[r2SCAN] HfNi2Si2 (No. 139), (116) slab, no spin: surface energy γ = 2.0 J m-2
[r2SCAN] Sc2Os (I4/mcm), (110) surface: surface energy γ = 1.5 J m-2
[r2SCAN] tricadmium silicate (Cd3SiO5) (No. 132), (100) slab: surface energy γ = 0.9 J m-2
[r2SCAN] HfOs4Sc2W (No. 166), (01-18) slab: surface energy γ = 2.7 J m-2
[LDA] TiNb3Re2B4 (Amm2), (120) surface: surface energy γ = 3.9 J m-2
[r2SCAN] B3Co2Fe3 (No. 121), (105) slab: surface energy γ = 2.6 J m-2
[r2SCAN] Al2GeSe (Pna21), (210) surface (remark: may be polar): surface energy γ = 0.7 J m-2
[PBEsol] ordered Ta0.5Nb0.5B (No. 38), (111) slab: surface energy γ = 3.5 J m-2
[r2SCAN+rVV10] BiK3S3 (No. 198), (110) slab: surface energy γ = 0.4 J m-2
[r2SCAN] manganese disilicide (MnSi2) (No. 12), (001) slab, no spin: surface energy γ = 1.9 J m-2
[r2SCAN] ordered Ga1.75Al0.25O3 (No. 2), (110) slab: surface energy γ = 0.7 J m-2
[r2SCAN] Al19Cu6Se32 (No. 111), (110) slab: surface energy γ = 0.5 J m-2
[r2SCAN] NaAgMoO4 (Imma), (100) surface: surface energy γ = 0.5 J m-2
[r2SCAN+rVV10] Na2(NH3)H2 (Cm), (100) surface (remark: perhaps lowered by a distortion): surface energy γ = 0.3 J m-2
[r2SCAN] Ba2CSn3Th3 (No. 193), (0001) slab: surface energy γ = 0.6 J m-2
[r2SCAN] AlBeNd3S7 (No. 173), (0001) slab: surface energy γ = 0.6 J m-2
[r2SCAN] MnAl7Nb8O31F (P1), (100) surface: surface energy γ = 1.0 J m-2
[r2SCAN] Cu2NiSi (No. 64), (101) slab, no spin: surface energy γ = 1.6 J m-2
[r2SCAN] F12Ga5H6O6Tl (No. 2), (-112) slab (remark: perhaps lowered by a distortion): surface energy γ = 0.7 J m-2
[r2SCAN] CCa3Zn (No. 221), (211) slab (remark: perhaps lowered by a distortion): surface energy γ = 0.5 J m-2
[r2SCAN+rVV10] Cu2Rb2Te4Zr (No. 21), (110) slab: surface energy γ = 0.5 J m-2
[r2SCAN] aluminum trifluoride (AlF3) (No. 221), (210) slab: surface energy γ = 1.0 J m-2
[r2SCAN] Li3N12Ti8 (No. 65), (010) slab: surface energy γ = 1.1 J m-2
[r2SCAN] Ag3BaO12Ta3Zn (No. 148), (21-31) slab: surface energy γ = 0.9 J m-2